1. slab of Pca2_1 ZrO$_2$(001) in contact on both sides with the Ni face of short-circuited NiSi$_2$(001) electrodes, film thickness 8 cation planes, fluorite-structured NiSi$_2$ strained in-plane to match the film, atomically sharp interfaces, single-domain state, P measured from cubic fluorite: LDA on r²SCAN+rVV10 geometries (remark: not checked against measurements; the electrode is strained by up to 5.8%) out-of-plane electric field in the film (negative if it opposes the polarization) 0.9 MV/cm
2. MFM capacitor of tetragonal (P4mm) KNbO$_3$ (001) with its Ir-terminated IrAl(001) top and bottom electrodes shorted, film: 17 cation layers, termination: NbO$_2$, electrodes: IrAl (CsCl prototype) strained to the film, model: abrupt single-domain: TASK on r²SCAN+rVV10 geometries (remark: not checked against measurements; the electrode is strained by up to 6.1%; sensitive to the k-mesh; carriers spilled into the film in r2SCAN+rVV10, so barriers and fields reflect a pinned band edge, not the interface) out-of-plane electric field in the film (negative if it opposes the polarization) -2.4 MV/cm
3. (0001)-oriented wurtzite ZnO between shorted (111)-oriented iridium electrodes, 8 cation planes in the film, lattice mismatch taken up by straining the fcc iridium, sharp-interface monodomain model: r²SCAN+rVV10 (remark: not checked against measurements; carriers spilled into the film in r2SCAN+rVV10, so barriers and fields reflect a pinned band edge, not the interface) out-of-plane electric field in the film (negative if it opposes the polarization) 5.1 MV/cm
4. MFM capacitor at V = 0 (film: Pca21 Hf$_{0.5}$Zr$_{0.5}$O$_2$ (001), both electrodes: Mo (110)), 8 cation planes thick, ordered alloy, bcc Mo strained to fit the film, abrupt single-domain model, polarization counted from cubic fluorite, with 1/2 O removed and 1/2 F added for each outermost cation at its top interface, polarized away from the top interface: r²SCAN+rVV10 (remark: not checked against measurements) out-of-plane electric field in the film (negative if it opposes the polarization) -0.7 MV/cm